DFT results

- Ba-Ca-Rh-Ga compound BaCaRhGa (R3m, No. 160): r2SCAN+rVV10 reflectivity for light of wavelength 450 nm 50 %, reflectivity for light of wavelength 550 nm 49 %, reflectivity for light of wavelength 633 nm 54 %, reflectivity for light of wavelength 650 nm 53 %
- Mg-Pd-Cu compound MgPd15Cu4 (P4/mmm, No. 123): DFT-r2SCAN reflectivity for light of wavelength 450 nm 63 %, reflectivity for light of wavelength 550 nm 66 %, reflectivity for light of wavelength 633 nm 68 %, reflectivity for light of wavelength 650 nm 69 %
- Ca-Pd-Pt compound Ca2Pd2Pt (Immm, No. 71): DFT-r2SCAN reflectivity for light of wavelength 450 nm 50 %, reflectivity for light of wavelength 550 nm 44 %, reflectivity for light of wavelength 633 nm 44 %, reflectivity for light of wavelength 650 nm 45 %
- zirconium gallium telluride Zr2GaTe (Cmcm, No. 63): r2SCAN+rVV10 reflectivity for light of wavelength 450 nm 40 %, reflectivity for light of wavelength 550 nm 41 %, reflectivity for light of wavelength 633 nm 43 %, reflectivity for light of wavelength 650 nm 43 %
- Ce2Sc2Si2C (I4/mmm, No. 139): DFT-r2SCAN reflectivity for light of wavelength 450 nm 44 %, reflectivity for light of wavelength 550 nm 42 %, reflectivity for light of wavelength 633 nm 43 %, reflectivity for light of wavelength 650 nm 43 %
- MgAg2Zn (Fm-3m): DFT-r2SCAN reflectivity for light of wavelength 450 nm 56 %, reflectivity for light of wavelength 550 nm 40 %, reflectivity for light of wavelength 633 nm 89 %, reflectivity for light of wavelength 650 nm 91 %
- hafnium sulfide Hf5S8 (C2/m, No. 12): DFT-r2SCAN reflectivity for light of wavelength 450 nm 23 %, reflectivity for light of wavelength 550 nm 14 %, reflectivity for light of wavelength 633 nm 27 %, reflectivity for light of wavelength 650 nm 30 %
- Sr2GaSbAs (P2_1/m, No. 11): r2SCAN+rVV10 reflectivity for light of wavelength 450 nm 35 %, reflectivity for light of wavelength 550 nm 31 %, reflectivity for light of wavelength 633 nm 27 %, reflectivity for light of wavelength 650 nm 28 %
- nickel aluminum arsenide Ni4AlAs3 (P-6m2, No. 187): DFT-r2SCAN reflectivity for light of wavelength 450 nm 46 %, reflectivity for light of wavelength 550 nm 59 %, reflectivity for light of wavelength 633 nm 58 %, reflectivity for light of wavelength 650 nm 59 %
- La-Ir-Ga compound La3Ir2Ga3 (Cmcm, No. 63): DFT-r2SCAN reflectivity for light of wavelength 450 nm 52 %, reflectivity for light of wavelength 550 nm 52 %, reflectivity for light of wavelength 633 nm 53 %, reflectivity for light of wavelength 650 nm 53 %
- sodium cadmium germanide Na6CdGe2 (C2/m, No. 12): DFT-r2SCAN reflectivity for light of wavelength 450 nm 48 %, reflectivity for light of wavelength 550 nm 48 %, reflectivity for light of wavelength 633 nm 50 %, reflectivity for light of wavelength 650 nm 50 %
- strontium gold indium germanide Sr3AuIn3Ge2 (P-62m, No. 189): DFT-r2SCAN reflectivity for light of wavelength 450 nm 55 %, reflectivity for light of wavelength 550 nm 60 %, reflectivity for light of wavelength 633 nm 63 %, reflectivity for light of wavelength 650 nm 62 %
- Ag-Au-Ga compound Ag2Au3Ga2 (C2/m, No. 12): DFT-r2SCAN reflectivity for light of wavelength 450 nm 69 %, reflectivity for light of wavelength 550 nm 73 %, reflectivity for light of wavelength 633 nm 76 %, reflectivity for light of wavelength 650 nm 76 %
- Mo-Zn-Al compound MoZn5Al8 (I-4m2, No. 119): DFT-r2SCAN reflectivity for light of wavelength 450 nm 67 %, reflectivity for light of wavelength 550 nm 67 %, reflectivity for light of wavelength 633 nm 63 %, reflectivity for light of wavelength 650 nm 63 %
- Ir-Pd-Cu-Sn compound IrPdCuSn (F-43m, No. 216): DFT-r2SCAN reflectivity for light of wavelength 450 nm 42 %, reflectivity for light of wavelength 550 nm 53 %, reflectivity for light of wavelength 633 nm 53 %, reflectivity for light of wavelength 650 nm 55 %
- La-Ni-Zn compound La2Ni4Zn5 (Fmmm, No. 69): DFT-r2SCAN reflectivity for light of wavelength 450 nm 53 %, reflectivity for light of wavelength 550 nm 50 %, reflectivity for light of wavelength 633 nm 54 %, reflectivity for light of wavelength 650 nm 55 %
- barium zinc arsenide BaZnAs2 (I4/mmm, No. 139): r2SCAN+rVV10 reflectivity for light of wavelength 450 nm 31 %, reflectivity for light of wavelength 550 nm 23 %, reflectivity for light of wavelength 633 nm 20 %, reflectivity for light of wavelength 650 nm 21 %
- Ta-Ni-Ir-Ga compound TaNiIrGa (I-4m2, No. 119): DFT-r2SCAN reflectivity for light of wavelength 450 nm 52 %, reflectivity for light of wavelength 550 nm 57 %, reflectivity for light of wavelength 633 nm 57 %, reflectivity for light of wavelength 650 nm 56 %
- Mg-Pt-Al compound MgPt2Al2 (Pmmn, No. 59): DFT-r2SCAN reflectivity for light of wavelength 450 nm 48 %, reflectivity for light of wavelength 550 nm 63 %, reflectivity for light of wavelength 633 nm 70 %, reflectivity for light of wavelength 650 nm 71 %
- Sr-Ni-Zn compound Sr5Ni2Zn5 (C2/m, No. 12): DFT-r2SCAN reflectivity for light of wavelength 450 nm 57 %, reflectivity for light of wavelength 550 nm 57 %, reflectivity for light of wavelength 633 nm 59 %, reflectivity for light of wavelength 650 nm 59 %
- Ba2PtZn3Ga4 (P-4m2): DFT-r2SCAN reflectivity for light of wavelength 450 nm 52 %, reflectivity for light of wavelength 550 nm 58 %, reflectivity for light of wavelength 633 nm 61 %, reflectivity for light of wavelength 650 nm 62 %
- strontium gold silicide Sr2AuSi (Amm2, No. 38): DFT-r2SCAN reflectivity for light of wavelength 450 nm 30 %, reflectivity for light of wavelength 550 nm 46 %, reflectivity for light of wavelength 633 nm 43 %, reflectivity for light of wavelength 650 nm 43 %
- scandium molybdenum silicide Sc2Mo3Si4 (P2_1/c, No. 14): DFT-r2SCAN reflectivity for light of wavelength 450 nm 49 %, reflectivity for light of wavelength 550 nm 50 %, reflectivity for light of wavelength 633 nm 51 %, reflectivity for light of wavelength 650 nm 51 %
- Hf-Ru-Sn compound Hf6RuSn2 (P-62m, No. 189): DFT-r2SCAN reflectivity for light of wavelength 450 nm 45 %, reflectivity for light of wavelength 550 nm 50 %, reflectivity for light of wavelength 633 nm 51 %, reflectivity for light of wavelength 650 nm 52 %
- ZrRh4Sn6 (I-42m): DFT-r2SCAN reflectivity for light of wavelength 450 nm 50 %, reflectivity for light of wavelength 550 nm 50 %, reflectivity for light of wavelength 633 nm 45 %, reflectivity for light of wavelength 650 nm 45 %
- Sc-Mg-Ni compound Sc2MgNi2 (P4/mbm, No. 127): DFT-r2SCAN reflectivity for light of wavelength 450 nm 54 %, reflectivity for light of wavelength 550 nm 53 %, reflectivity for light of wavelength 633 nm 59 %, reflectivity for light of wavelength 650 nm 60 %
- yttrium tin selenide Y2SnSe (R-3m, No. 166): r2SCAN+rVV10 reflectivity for light of wavelength 450 nm 37 %, reflectivity for light of wavelength 550 nm 40 %, reflectivity for light of wavelength 633 nm 40 %, reflectivity for light of wavelength 650 nm 39 %
- lanthanum scandium sulfide LaSc2S3 (P-3m1, No. 164): DFT-r2SCAN reflectivity for light of wavelength 450 nm 13 %, reflectivity for light of wavelength 550 nm 46 %, reflectivity for light of wavelength 633 nm 76 %, reflectivity for light of wavelength 650 nm 78 %
- strontium palladium silicide SrPd3Si2 (P6/mmm, No. 191): DFT-r2SCAN reflectivity for light of wavelength 450 nm 43 %, reflectivity for light of wavelength 550 nm 50 %, reflectivity for light of wavelength 633 nm 51 %, reflectivity for light of wavelength 650 nm 52 %
- lanthanum silver zinc germanide La2AgZn4Ge3 (P-4m2, No. 115): DFT-r2SCAN reflectivity for light of wavelength 450 nm 54 %, reflectivity for light of wavelength 550 nm 55 %, reflectivity for light of wavelength 633 nm 55 %, reflectivity for light of wavelength 650 nm 55 %
- ruthenium zinc boride Ru2ZnB (Cmcm, No. 63): DFT-r2SCAN reflectivity for light of wavelength 450 nm 54 %, reflectivity for light of wavelength 550 nm 56 %, reflectivity for light of wavelength 633 nm 51 %, reflectivity for light of wavelength 650 nm 50 %
- Ta-Nb-Mo compound Ta8NbMo2 (C2/m, No. 12): DFT-r2SCAN reflectivity for light of wavelength 450 nm 49 %, reflectivity for light of wavelength 550 nm 50 %, reflectivity for light of wavelength 633 nm 52 %, reflectivity for light of wavelength 650 nm 52 %